thermal ALD of Ir on Ir(111) from Ir(EtCp)(CO)2, then CH3CH2I, then H2, doses: 10 Pa for 2 s then 100 Pa for 10 s then 100 Pa for 10 s, with 5 s purges / a mean-field microkinetic model on optB88-vdW//rev-vdW-DF2 (worse than guessing on published processes) (remark: this model missed its lab check; the precursor already loosens a ligand as it lands; the model has no sink for the precursor's carbon, so any that stays limits growth; self-limited growth, with solid C favoured; not yet steady) / net growth per cycle of iridium at a deposition temperature of 100 °C 0.25 atoms/nm²
IrSi thermal ALD (IrH(PF3)4 → Si3H8 pulse sequence) on IrSi(011) (Si-terminated, b < a < c), doses: 10 Pa for 2 s then 100 Pa for 10 s, with 5 s purges / a mean-field microkinetic model on r2SCAN+rVV10//rev-vdW-DF2 (worse than guessing on published processes) (remark: this model missed its lab check; growth from the precursor alone may be false; saturation is unsure, as dense layers rebuild the surface; no growth of IrSi; that may be false, as this functional puts deposition too far uphill; not yet steady) / net growth per cycle of iridium at a deposition temperature of 100 °C 0.00 atoms/nm² / net growth per cycle of silicon at a deposition temperature of 100 °C 0.00 atoms/nm² / net growth per cycle of iridium at a deposition temperature of 400 °C 0.0094 atoms/nm² / net growth per cycle of silicon at a deposition temperature of 400 °C 0.016 atoms/nm²